We ran r²SCAN on a recoiling In atom in InGaAs2 (CuAu-ordered zinc blende structure, bonded to 4 As, 144-atom cell at 0 K, kicked about 3° off [-1-1-1], 67° from pointing at a bonded neighbour, on a line that passes 2.1 Å from the As atom 4.3 Å ahead, one trajectory after a recoil of 9.09 eV) (remark: not checked against measurements) and found that its stored energy of the relaxed damage is 4.80 eV.
When diffusion of the pair of substitutional P and a vacancy on Al sites along the Σ5 (310)[001] symmetric tilt grain boundary in CsCl-type RhAl is calculated with GGA-PBEsol (remark: not checked against measurements), the defect segregation energy with respect to bulk RhAl (negative = bound) is -1.43 eV.
We ran RPBE//rev-vdW-DF2 on H transfer to the surface, SiH$_3$OC(CF$_3$)(CHC(CF$_3$)(O))* → SiH$_2$OC(CF$_3$)(CHC(CF$_3$)(O))* + H*, on Rh(100) (remark: not checked against measurements) and found that its energy of reaction with all species adsorbed separately is -1.05 eV.
We ran RPBE//r2SCAN+rVV10 on the removal of one surface atom as Ge(g) on O/H:Ge(100)-(2×1) (one H on every dimer atom, 12.5 O nm⁻²) (A = 1.28 nm² per surface cell) (remark: not checked against measurements; a rebuilt layer, which a real surface needn't reach; an upper bound) and found that its E$_{removal}$ (easiest site found, any ligands from the surface) is 5.28 eV.
We ran HSE06 on r2SCAN geometries on an O atom (bonded to 3 In; 2.69 Å from the defect) at an O vacancy holding one H (charge -1; as H on metal; the missing O was bonded to 2 In and 2 Ga; nearest metals In at 1.9 Å, Ga at 2.1 Å, In at 2.2 Å, Ga at 2.3 Å and Ga at 3.4 Å) in indium gallium oxide (amorphous, 2 In per 1 Ga) (remark: such values missed their lab check; a learned potential made the glass; it may ionize in a larger cell; metals trap two of the electrons, and in HSE06 such forms are almost never as stable as charge +1; includes a lasting rearrangement of the glass) and found that its electric quadrupole coupling constant C_Q of the O-17 nucleus is 5.60 MHz.
We ran r2SCAN+rVV10 on one N2 molecule in x = 1.5 composition of a-SiOₓ modeled by Si$_{44}$O$_{66}$ (most favorable site in one cell, center to nearest glass atom 3.29 Å before insertion, shortest contact after insertion 3.18 Å for N–O, no thermal motion) (remark: the glass is a bond-switching model) and found that its net Bader charge on the molecule is -0.01 e, its length of the intramolecular bond (r$_{intra}$) is 1.112 Å, its greatest distance moved by any atom of the glass is 0.02 Å and its glass strain energy is 0.00 eV.
When splitting of Si(CH$_3$)(OH)$_2$–OSiH$_3$ (a cluster mimicking low-k organosilica) at the Si–O bond by H$_3$PO$_4$ under aqueous conditions (1 M etchant, 2 more waters treated explicitly, associative channel) is calculated with B3LYP-D4/C-PCM (remark: this method missed its lab check), the Gibbs free energy at 25 °C of the upper point relative to the lower point (points taken from the ωB97M-V barrier) is 76.7 kJ/mol.
We ran r²SCAN on a free-standing 0.48 nm diameter [110] nanowire of tetragonal Si1 Ta2 in No. 140 (periodic Ta$_6$Si$_4$ cell of 10 atoms, competing spin-polarized solution, site moments reaching 0.6 μ_B and adding up to 1.13 μ_B per cell) (remark: magnetic here, unlike the bulk, perhaps spuriously) and found that its ΔE per 10-atom cell with respect to the magnetic configuration with moments of up to 0.25 μB totalling 0.19 μB is -0.014 eV.
We ran transition-state theory on HSE06-D3(BJ)//r2SCAN+rVV10 on the reaction ZrCl4 → ZrCl3* + Cl* (dissociative adsorption) on amorphous InGaZnO$_4$ with no terminating surface groups (lateral cell size 1.16 nm²) (remark: r2SCAN+rVV10 missed its lab check on barriers; one patch of a glass that a learned potential made) and found that its log10 surface reaction rate constant (s⁻¹, from the adsorbed state, 100 °C) is 5.9, its log10 surface reaction rate constant (s⁻¹, from the adsorbed state, 200 °C) is 7.2, its log10 surface reaction rate constant (s⁻¹, from the adsorbed state, 300 °C) is 8.1 and its log10 surface reaction rate constant (s⁻¹, from the adsorbed state, 400 °C) is 8.7.
When initially bare hexagonal La$_2$O$_3$(0001) after adsorption of 11.6 HF per nm² (A = 1.20 nm² per surface cell) is calculated with HSE06//r2SCAN+rVV10 (remark: a rebuilt layer, which a real surface needn't reach), the HOMO level of the slab's upper half relative to vacuum is -6.11 eV and the lowest empty level of the top half of the slab, measured from vacuum is -1.06 eV.
We ran HSE06 on r2SCAN geometries on an O atom (bonded to 4 In; 2.98 Å from the defect) at an O vacancy (charge +2; the missing O was bonded to 1 In and 2 Ga; nearest metals Ga at 2.0 Å, In at 2.0 Å, Ga at 3.0 Å, Ga at 3.1 Å and Ga at 3.5 Å) in amorphous InGaZnO_x (In/Ga/Zn molar ratio 2/3/1) (remark: such values missed their lab check; a learned potential made the glass; the sign means little, as η is near 1) and found that its electric quadrupole coupling constant C_Q of the O-17 nucleus is 2.94 MHz.
We ran DD-PBE0 on HSE06 geometries on the yttrium–niobium complex (Y$_{Hf}$–Nb$_{Hf}$) in monoclinic HfO$_2$ in No. 14 (charge +1, spin 1/2, about C1 symmetry, nucleus: Nb with 7 O at 1.88 to 2.24 Å, part of the defect, 3.71 Å from the atom with the most spin) and found that its Voronoi atomic spin population ρ is -0.002 electrons.
When the elementary step SiH$_2$Cl$_2$* → SiH$_2$Cl* + Cl* on CoSi(100) (Co/Si termination, CO precoverage 3.4 nm⁻²) (lateral cell area: 1.17 nm²) is calculated with rev-vdW-DF2 (remark: this method missed its lab check on clean surfaces' barriers; the barrier may be too high, as the path starts above the reactants' lowest state; the clean surface's value is doubtful), the change in transition-state energy from the clean surface, with both energies relative to the gas is 0.13 eV.
We ran r²SCAN on an In atom (bonded to 6 O; 3.71 Å from the defect) at interstitial H (charge -1; as H on metal; nearest metals In at 1.8 Å, In at 1.9 Å, Ga at 2.9 Å, Ga at 3.0 Å and Ga at 3.1 Å) in amorphous In-Ga-Zn oxide (In:Ga:Zn = 3:2:1) (remark: not checked against measurements; a learned potential made the glass; usually not the lowest form at this charge; includes a lasting rearrangement of the glass; without the cell's charged background, about 0.2 eV higher per unit of positive charge; with the core hole its sign may differ) and found that its In 1s BE shift (initial state only) vs. mean In BE of the defect-free film is 0.18 eV and its defect-induced initial-state shift in the In 1s binding energy of the same atom is 0.06 eV.
We ran LAK on r2SCAN geometries on an In atom (neighbours O at 2.11, 2.12, 2.17, 2.24 and 2.44 Å; nearest metal Ga at 3.10 Å; 2.47 Å from the defect) at an O vacancy with one H 3.4 Å away (charge 0; as H on metal; the missing O was bonded to 1 In, 2 Ga and 1 Zn; the metals nearest to the vacant site are In at 1.8 Å, Zn at 2.0 Å, Ga at 2.5 Å, Ga at 3.2 Å and Ga at 3.3 Å) in amorphous InGaZnO_x (In/Ga/Zn molar ratio 1/2/1) (remark: a learned potential made the glass; this form is never the stable one in HSE06) and found that its atomic s spin population ρ$_s$ in the PAW sphere is 0.001 electrons, its n$_p$↑ − n$_p$↓ within the atomic PAW sphere is 0.001 electrons and its d contribution to the atomic spin moment inside the PAW sphere is 0.000 electrons.
When a Zn atom (bonded to 4 O and 1 H; to 4 O without the defect; 1.74 Å from the defect) at an O vacancy with two H 4.1 and 4.2 Å away (charge 0; as two H on metals; the missing O was bonded to 4 In; the metals nearest to the vacant site are In at 2.3 Å, In at 2.6 Å, In at 2.6 Å, In at 2.8 Å and Zn at 3.0 Å) in indium zinc oxide (amorphous, 1 In per 2 Zn) is calculated with HSE06 on r2SCAN geometries (remark: such values missed their lab check; a learned potential made the glass), the electric quadrupole interaction constant C_Q(⁶⁷Zn) is -14.0 MHz.
We ran ωB97M-V/SMD//B3LYP-D4 with no outer waters on [Ce(C$_6$H$_5$O$_7$)(OH)(H$_2$O)$_4$]⁻ in aqueous solution (distorted dodecahedral, doublet, ligand bound by 1 alcohol OH and 2 carboxyl O, protonated at coordinated alcohol O; ligand, in any protonation state: citrate) and found that its IAO charge on Ce is 1.38 e, its intrinsic atomic orbital charge on the citrate ligand is -2.27 e, its mean IAO partial charge on the H₂O ligands is 0.11 e, its IAO charge on the hydroxide ligand is -0.53 e, its most positive H atomic charge (IAO) is 0.427 e and its net spin population (α − β) on Ce is 1.01.
When the band of the Hf-O stretch of O bonded to Hf and La (mixed with the motion of the slab's own bonds; one mode per cell) at the reacting site after the step La-O-H* + Hf(NMe2)4 → La-O-Hf(NMe2)3* + HNMe2 (earlier: LaCp3 binds at O-H and loses Cp as CpH, then H2O replaces the grafted group's Cp with OH, releasing CpH (twice)) on Q³ α-cristobalite SiO$_2$(101) surface (4.9 SiOH nm⁻²) (A$_{cell}$ = 1.6 nm²) is calculated with r2SCAN+rVV10 (remark: not checked against measurements; other bonds also changed, which the equation doesn't show; the product may have lower forms; less sure, as it couples to atoms that were held), the IR intensity per cell with the field normal to the surface is 140 km/mol.
We ran HSE06 on r2SCAN+rVV10 geometries on HfSSe on HfSe$_2$ with the Se plane at the interface (Se-Hf-S upward), AbC AbC stacking (atomic planes listed from the bottom, A/B/C for anions, layers strained to share one in-plane unit cell) (remark: not checked against measurements) and found that its valence-band maximum (VBM) at Γ vs. vacuum above the slab is -5.948 eV, its projected weight of the highest-energy valence band state on layer 1 from the bottom is 99 %, its projected weight of the highest-energy valence band state on layer 2 from the bottom is 1 %, its CBM energy at the M point referenced to the top-surface vacuum level is -4.807 eV, its CBM weight on layer 1 from the bottom is 62 % and its CBM weight on layer 2 from the bottom is 38 %.
When an O vacancy with added S near the interface of amorphous SiO2 on amorphous InGaZnO4 (6.4 Å into the amorphous InGaZnO4 from interface 1) is calculated with HSE06 (remark: one site in one model; one charge is only metastable; the glass itself may hold the carrier; includes a wider rearrangement of the stack; this method missed its lab check), the +2/+1 CTL referenced to the VBM of amorphous InGaZnO$_4$ is 2.96 eV.
When the reaction SiH3Cl* → SiH3* + Cl* on Si-terminated CoSi2(111) precovered with 3.4 (EtCp) per nm² (1.49 nm² cell) is calculated with harmonic transition-state theory on r2SCAN+rVV10//rev-vdW-DF2 (remark: the same calculation in rev-vdW-DF2 missed its lab check on clean surfaces' barriers; the layer rearranges into a lower form than its reference; the surface itself rearranges; the layer has a lower arrangement that the search missed; no saddle, and the path may rise further), the log10(k$_{rev}$/s⁻¹) at 300 °C, per site at unit coverages is -5.6.
We ran DD-RSH-CAM on a bismuth-for-gallium substitution in cubic ordered Ga$_{0.25}$Al$_{0.75}$P in No. 215 (ordered phase of the alloy) and found that its d$_{min}$(Bi–P), q = +2 is 2.58 Å, its off-centre displacement of the Bi atom at charge +2 is 0.00 Å, its d$_{min}$(Bi–P), q = +1 is 2.63 Å, its off-centre displacement of the Bi atom at charge +1 is 0.01 Å, its d$_{min}$(Bi–P), q = 0 is 2.69 Å and its off-centre displacement of the Bi atom at charge 0 is 0.01 Å.
We ran DD-RSH-CAM on Ti on Si's site in ZrSiO4 in I41/amd (remark: less sure for a partly filled d or f shell; a charge may not be stable; the carriers may be the host's own; this method missed its lab check) and found that its double acceptor level (-/2-) above E$_v$ is 7.72 eV and its double acceptor level (-/2-) below E$_c$ is 0.28 eV.
When the intermediate in the aqueous cleavage of the Ge-Ge bond of GeH2(GeH3)-GeH3 (a cluster model of germanium) by OH⁻ (6 further explicit waters, etchant at 1 mol/L, direct path with no adduct; at this point: with the bond broken and a new group on the center) is calculated with ωB97M-V/SMD//B3LYP-D4, the q$_{IAO}$(central Ge) is 0.68 e, the IAO-derived partial atomic charge on the Ge being displaced is -0.39 e and the new-bond Ge–O Wiberg index is 0.71.